HSE06 predicts that the (010) facet of AlBInP$_3$ (Imm2) (7.4 Å thin film) has an IP of 5.01 eV. PBEsol predicts that Al$_3$GaLa$_4$O$_{12}$ (P$\bar{1}$) has a maximum phonon frequency at Γ (simulation cell) of 741.0 1/cm. HSE06 predicts that La8Pt2Se2TeS3 (C2/m) has a calculated electronic band gap of 0.00 eV. HSE06 gives a slab cut parallel to the (110) plane of HfMoNiTi (thickness t ≈ 9 Å) a D(E) averaged from about 0.2 eV below to about 0.2 eV above E$_F$ of 0.529 states/eV per atom. HSE06 gives a neutral Se vacancy (site 1 of 5) in Sn3Ge2Se10 (P-3m1) (45-atom cell) a D(E) averaged from about 0.4 eV below to about 0.4 eV above E$_F$ of 0.260 states/eV per atom. HSE06 gives Cu incorporated on the Zn sublattice (CuZn) (site 1 of 6) in AgGaS$_5$Zn$_3$ (P1) (1 of 12 replaced) a calculated max. energy gap near E$_F$ of 2.594 eV and a calculated occupied-unoccupied gap of 0.000 eV. r2SCAN gives the (100) facet of CaGeMg (Pnma) (14.8 Å thin film) a CBM depth below vacuum of 1.78 eV. HSE06 gives Al incorporated on the Ge sublattice (AlGe) in Ge$_2$Rh$_3$ (P$\bar{3}$m1) (1 of 12 replaced) a substitutional energy of -0.53 eV. r2SCAN gives PtSi$_2$Y$_3$Zn$_3$ (P$\bar{6}$2m) a cell parameter a of 6.875 Å, a length of lattice vector c of 4.225 Å, a D$_{calc}$ of 6.857 g cm⁻³, a mean nearest-neighbour distance of 2.733 Å and a shortest interatomic distance d$_{min}$ of 2.672 Å. LDA gives the (11$\bar{2}$0) facet of BrCaHS (P6$_3$mc) (4.3 Å thin film) (remark: doubtful: it includes the strain energy of another functional's geometry) a specific surface energy of 0.31 J/m². r2SCAN+D3(BJ)+SOC gives an isolated sheet of Hf$_3$S$_4$Se$_2$ (P31m) (1L nanosheet) (remark: doubtful: it includes the strain energy of another functional's geometry) a ΔE$_f$ of -1.70 eV per atom. r2SCANh predicts that Se incorporated on the O sublattice (SeO) (site 1 of 2) in CdN$_3$O$_6$Tl (R3) (with 16.7% selenium) has a calculated max. energy gap near E$_F$ of 2.014 eV and a calculated occupied-unoccupied gap of 2.014 eV.